Calculated properties

crystal, symmetry, system, method, density of electronic states g(E) within roughly 0.4 eV on either side of the Fermi level [states/eV per atom]
LaPt₂Zn₂, P2/m, "Ag_Zn center, 1 out of 12", r²SCAN, 0.444